Compound; Space group; Case; Method; Lattice parameter along the a axis [Å]; Unit cell dimension c [Å]; Average distance from the dopant site to its 3 nearest neighbors [Å]; Relative change in mean atomic volume [%]
Ti2Se3Te; P3m1; I substituting for Se (site 3 of 3), 1 in 12; rev-vdW-DF2; 3.548; 13.08; 2.819; 2.273